Simulation summary

The reaction OctSH → C8H17S* + H* (by S-H scission, on the surface's metal atoms; OctSH = 1-octanethiol) on pristine TiN(100) (1.78 nm² slab cell, gas phase at 10 Pa) was studied in transition-state theory on rev-vdW-DF2//r2SCAN+rVV10 (remark: this method missed its lab check on sticking probabilities; a structure isn't fully relaxed; assumes that the H is carried off; crowded by its periodic images), where its common logarithm of the net per-site reaction rate in s⁻¹ at 150 °C, competition from other reactions ignored equals 4.3, its common logarithm of the net per-site reaction rate in s⁻¹ at 250 °C, competition from other reactions ignored equals 3.9, its common logarithm of the net per-site reaction rate in s⁻¹ at 350 °C, competition from other reactions ignored equals 3.2 and its common logarithm of the net per-site reaction rate in s⁻¹ at 450 °C, competition from other reactions ignored equals 2.5. The reaction [C5H14NSi]* + Ti(NMe2)4 → NMe2* + [C5H14NSi]Ti(NMe2)3* (Ti(NMe2)4 = tetrakis(dimethylamido)titanium) at a full inhibitor layer of (dimethylamino)trimethylsilane (bound by SiMe3(NMe2) → SiC5H14N* + ½ H2; 1.9 per nm²) on Ru(0001) (clean surface) (1.57 nm² slab cell, gas phase at 10 Pa) was studied in transition-state theory on rev-vdW-DF2//r2SCAN+rVV10 (remark: not checked against measurements; from a constrained structure, not a true saddle; with estimated vibrations), where its common logarithm of the net per-site reaction rate in s⁻¹ at 150 °C, competition from other reactions ignored equals -28.6, its common logarithm of the net per-site reaction rate in s⁻¹ at 250 °C, competition from other reactions ignored equals -24.5 and its common logarithm of the net per-site reaction rate in s⁻¹ at 350 °C, competition from other reactions ignored equals -22.0. The reaction Cl* + GeH4 → H* + GeH3Cl on Si$_{0.5}$Ge$_{0.5}$(100)-(2×1) slab with one Cl adsorbed on each atom of the surface dimers (1.22 nm² slab cell, gas phase at 10 Pa) was studied in transition-state theory on rev-vdW-DF2//r2SCAN+rVV10 (remark: this method missed its lab check on sticking probabilities; one random arrangement of the alloy), where its common logarithm of the net per-site reaction rate in s⁻¹ at 150 °C, competition from other reactions ignored equals -12.3, its common logarithm of the net per-site reaction rate in s⁻¹ at 250 °C, competition from other reactions ignored equals -9.6, its common logarithm of the net per-site reaction rate in s⁻¹ at 350 °C, competition from other reactions ignored equals -7.8 and its common logarithm of the net per-site reaction rate in s⁻¹ at 450 °C, competition from other reactions ignored equals -6.4. The reaction HfCp(NMe2)3 → Hf(C5H5)(NMe2)2* + NMe2* (HfCp(NMe2)3 = (cyclopentadienyl)tris(dimethylamido)hafnium) at a full inhibitor layer of benzotriazole (bound by benzotriazole → C6H5N3*; 2.0 per nm²) on W(110) (clean surface) (1.48 nm² slab cell, gas phase at 10 Pa) was studied in transition-state theory on r2SCAN+rVV10 (remark: not checked against measurements; an unconfirmed saddle; the product can fall back, so it assumes a further step that takes 1 s; with estimated vibrations), where its common logarithm of the net per-site reaction rate in s⁻¹ at 150 °C, competition from other reactions ignored equals -23.9, its common logarithm of the net per-site reaction rate in s⁻¹ at 250 °C, competition from other reactions ignored equals -23.1 and its common logarithm of the net per-site reaction rate in s⁻¹ at 350 °C, competition from other reactions ignored equals -22.6. Within transition-state theory on rev-vdW-DF2//r2SCAN+rVV10, the reaction Mo(CO)6 → MoC6O6(NH2)* (in which the surface's Si-N bond parts, with what it took from the surface in brackets) at a full inhibitor layer of pivalic acid (bound by tBuCOOH + NH2* → C5H9O2* + NH3; 3.4 per nm²), less one molecule per cell, on a-Si$_{3}$N$_{4}$ slab terminated by NH$_{2}$ (4.3 nm⁻²) and NH (4.3 nm⁻²) (1.16 nm² slab cell, gas phase at 10 Pa) (remark: not checked against measurements; its edge-sharing tetrahedra may be unusually reactive; one patch of a glass that a learned potential made; the product can fall back, so it assumes a further step that takes 1 s; the slab has a lower form; with estimated vibrations) is found to have a common logarithm of the net per-site reaction rate in s⁻¹ at 150 °C, competition from other reactions ignored of -24.2, a common logarithm of the net per-site reaction rate in s⁻¹ at 250 °C, competition from other reactions ignored of -21.3 and a common logarithm of the net per-site reaction rate in s⁻¹ at 350 °C, competition from other reactions ignored of -20.0. Within transition-state theory on HSE06-D3(BJ)//r2SCAN+rVV10, the reaction O-[C3H9Si]* + Hf(MeCp)2Me(OMe) → O-Hf(MeCp)2(OMe)* + [C3H9Si]Me (Hf(MeCp)2Me(OMe) = methoxo(methyl)bis(methylcyclopentadienyl)hafnium) at a full inhibitor layer of (dimethylamino)trimethylsilane (bound by SiMe3(NMe2) + H* → SiC3H9* + C2H7N; 2.8 per nm²), less one molecule per cell, on a-SiO$_{2}$ with a surface OH coverage of 4.1 per nm² (1.45 nm² slab cell, gas phase at 10 Pa) (remark: not checked against measurements; a spectator ligand has slipped on or left its metal; an unconfirmed saddle; one patch of a glass that a learned potential made; the separated products may be too high; the slab has a lower form; with estimated vibrations) is found to have a common logarithm of the net per-site reaction rate in s⁻¹ at 150 °C, competition from other reactions ignored of -21.0, a common logarithm of the net per-site reaction rate in s⁻¹ at 250 °C, competition from other reactions ignored of -17.8 and a common logarithm of the net per-site reaction rate in s⁻¹ at 350 °C, competition from other reactions ignored of -15.6. The reaction H2 → H* + H* on Cu(110) (clean surface) (1.08 nm² slab cell, gas phase at 10 Pa) was studied in transition-state theory on optB88-vdW//r2SCAN+rVV10 (remark: r2SCAN+rVV10 missed its lab check on barriers; assumes that the H is carried off), where its common logarithm of the net per-site reaction rate in s⁻¹ at 150 °C, competition from other reactions ignored equals -3.4, its common logarithm of the net per-site reaction rate in s⁻¹ at 250 °C, competition from other reactions ignored equals -2.2, its common logarithm of the net per-site reaction rate in s⁻¹ at 350 °C, competition from other reactions ignored equals -1.3 and its common logarithm of the net per-site reaction rate in s⁻¹ at 450 °C, competition from other reactions ignored equals -0.7. The reaction Si-H* + B2H6 → Si-B2H5* + H2 on H-terminated Si(100)-(2×1), one H per surface dimer atom (1.18 nm² slab cell, gas phase at 10 Pa) was studied in transition-state theory on rev-vdW-DF2//r2SCAN+rVV10 (remark: this method missed its lab check on sticking probabilities; a lower path may exist; other bonds change too), where its common logarithm of the net per-site reaction rate in s⁻¹ at 150 °C, competition from other reactions ignored equals -11.6, its common logarithm of the net per-site reaction rate in s⁻¹ at 250 °C, competition from other reactions ignored equals -8.9, its common logarithm of the net per-site reaction rate in s⁻¹ at 350 °C, competition from other reactions ignored equals -7.1 and its common logarithm of the net per-site reaction rate in s⁻¹ at 450 °C, competition from other reactions ignored equals -5.7. Within transition-state theory on optB88-vdW//r2SCAN+rVV10, the reaction O-H* + HfCl4 → O-HfCl3* + HCl at a full inhibitor layer of acetylacetone (enol) (bound by Hacac + OH* → C5H7O2* + H2O; 2.0 per nm²), less one molecule per cell, on a-TiO$_{2}$ with a surface OH coverage of 4.1 per nm² (1.46 nm² slab cell, gas phase at 10 Pa) (remark: not checked against measurements; one patch of a glass that a learned potential made; with estimated vibrations) is found to have a common logarithm of the net per-site reaction rate in s⁻¹ at 150 °C, competition from other reactions ignored of 3.8, a common logarithm of the net per-site reaction rate in s⁻¹ at 250 °C, competition from other reactions ignored of 4.1 and a common logarithm of the net per-site reaction rate in s⁻¹ at 350 °C, competition from other reactions ignored of 4.1. The reaction O-H* + Hf(NMe2)4 → O-Hf(NMe2)3* + HNMe2 (Hf(NMe2)4 = tetrakis(dimethylamido)hafnium) at a full inhibitor layer of acetic acid (bound by AcOH + OH* → C2H3O2* + H2O; 4.1 per nm²), less one molecule per cell, on amorphous MoO$_{3}$ surface bearing 4.1 OH groups per square nanometer, a model of the native oxide on Mo metal (1.46 nm² slab cell, gas phase at 10 Pa) was studied in transition-state theory on rev-vdW-DF2//r2SCAN+rVV10 (remark: not checked against measurements; a structure isn't fully relaxed; from a constrained structure, not a true saddle; its electronic state is in doubt; one patch of a glass that a learned potential made; the reference layer relaxed to a lower form; the true top may be higher; with estimated vibrations), where its common logarithm of the net per-site reaction rate in s⁻¹ at 150 °C, competition from other reactions ignored equals 4.1, its common logarithm of the net per-site reaction rate in s⁻¹ at 250 °C, competition from other reactions ignored equals 4.1 and its common logarithm of the net per-site reaction rate in s⁻¹ at 350 °C, competition from other reactions ignored equals 4.0. Within transition-state theory on HSE06-D3(BJ)//r2SCAN+rVV10, the reaction O-H* + APTES → O-Si(OEt)2(C3H8N)* + EtOH (APTES = (3-aminopropyl)triethoxysilane) on a-Al$_{2}$O$_{3}$ with a surface OH coverage of 7.2 per nm² (1.11 nm² slab cell, gas phase at 10 Pa) (remark: r2SCAN+rVV10 missed its lab check on sticking probabilities; crowded by its periodic images; one patch of a glass that a learned potential made; the slab has a lower form) is found to have a common logarithm of the net per-site reaction rate in s⁻¹ at 150 °C, competition from other reactions ignored of -2.1, a common logarithm of the net per-site reaction rate in s⁻¹ at 250 °C, competition from other reactions ignored of 0.6, a common logarithm of the net per-site reaction rate in s⁻¹ at 350 °C, competition from other reactions ignored of 2.3 and a common logarithm of the net per-site reaction rate in s⁻¹ at 450 °C, competition from other reactions ignored of 1.9. Within transition-state theory on rev-vdW-DF2//r2SCAN+rVV10, the reaction O-H* + Mo(C6H6)2 → O-Mo(C6H6)(C6H6·H)* on amorphous HfO2 with 6.7 OH per nm² (1.19 nm² cell, gas at 10 Pa) (remark: this method missed its lab check on sticking probabilities; a lower path may exist; a structure isn't fully relaxed; one patch of a glass that a learned potential made; the product can fall back, so it assumes a further step that takes 1 s; with estimated vibrations) is found to have a common logarithm of the net per-site reaction rate in s⁻¹ at 150 °C, competition from other reactions ignored of -13.2, a common logarithm of the net per-site reaction rate in s⁻¹ at 250 °C, competition from other reactions ignored of -13.1, a common logarithm of the net per-site reaction rate in s⁻¹ at 350 °C, competition from other reactions ignored of -13.1 and a common logarithm of the net per-site reaction rate in s⁻¹ at 450 °C, competition from other reactions ignored of -13.1. The reaction [C5H7O2]* + Hf(NMe2)4 → NMe2* + [C5H7O2]Hf(NMe2)3* (Hf(NMe2)4 = tetrakis(dimethylamido)hafnium) at a full inhibitor layer of acetylacetone (enol) (bound by Hacac → C5H7O2* + H*; 2.6 per nm²) on clean (001) surface of C54-type TiSi$_{2}$ (1.57 nm² slab cell, gas phase at 10 Pa) was studied in transition-state theory on optB88-vdW//r2SCAN+rVV10 (remark: not checked against measurements; from a constrained structure, not a true saddle; other bonds change too; the product can fall back, so it assumes a further step that takes 1 s; the slab has a lower form; with estimated vibrations), where its common logarithm of the net per-site reaction rate in s⁻¹ at 150 °C, competition from other reactions ignored equals -21.7, its common logarithm of the net per-site reaction rate in s⁻¹ at 250 °C, competition from other reactions ignored equals -20.1 and its common logarithm of the net per-site reaction rate in s⁻¹ at 350 °C, competition from other reactions ignored equals -19.9. Within transition-state theory on r2SCAN+rVV10, the reaction C2H5O* → C2H4 + O* + H* at a full inhibitor layer of ethanol (bound by EtOH + OH* → C2H5O* + H2O; 4.7 per nm²) on a-Ta$_{2}$O$_{5}$ with a surface OH coverage of 4.7 per nm² (cell footprint 1.27 nm²) (remark: this method missed its lab check on layers' densities and losses; one patch of a glass that a learned potential made; the loss may only thin the layer; the slab has a lower form) is found to have a common logarithm of the net per-site reaction rate in s⁻¹ at 150 °C, competition from other reactions ignored of -9.9, a common logarithm of the net per-site reaction rate in s⁻¹ at 250 °C, competition from other reactions ignored of -5.6, a common logarithm of the net per-site reaction rate in s⁻¹ at 350 °C, competition from other reactions ignored of -2.7 and a common logarithm of the net per-site reaction rate in s⁻¹ at 450 °C, competition from other reactions ignored of -0.5. The reaction [C2H3O2]* + HfCl4 → Cl* + [C2H3O2]HfCl3* at a full inhibitor layer of acetic acid (bound by AcOH → C2H3O2* + ½ H2; 6.8 per nm²) on Co(0001) (clean surface) (1.47 nm² slab cell, gas phase at 10 Pa) was studied in transition-state theory on r2SCAN+rVV10 (remark: not checked against measurements; from a constrained structure, not a true saddle; the product can fall back, so it assumes a further step that takes 1 s; the top may be a constrained point on the way into the layer; with estimated vibrations), where its common logarithm of the net per-site reaction rate in s⁻¹ at 150 °C, competition from other reactions ignored equals 0.9, its common logarithm of the net per-site reaction rate in s⁻¹ at 250 °C, competition from other reactions ignored equals -0.9 and its common logarithm of the net per-site reaction rate in s⁻¹ at 350 °C, competition from other reactions ignored equals -2.7. Within transition-state theory on HSE06-D3(BJ)//r2SCAN+rVV10, the reaction O-H* + Hf(MeCp)2Me(OMe) → O-Hf(MeCp)2(OMe)* + CH4 (Hf(MeCp)2Me(OMe) = methoxo(methyl)bis(methylcyclopentadienyl)hafnium) on OH-terminated a-WO$_{3}$ (4.1 OH/nm²) as a model for tungsten native oxide (1.46 nm² slab cell, gas phase at 10 Pa) (remark: r2SCAN+rVV10 missed its lab check on sticking probabilities; an approximate top, which may be no true saddle; one patch of a glass that a learned potential made) is found to have a common logarithm of the net per-site reaction rate in s⁻¹ at 150 °C, competition from other reactions ignored of 4.1, a common logarithm of the net per-site reaction rate in s⁻¹ at 250 °C, competition from other reactions ignored of 4.1, a common logarithm of the net per-site reaction rate in s⁻¹ at 350 °C, competition from other reactions ignored of 4.0 and a common logarithm of the net per-site reaction rate in s⁻¹ at 450 °C, competition from other reactions ignored of 3.9.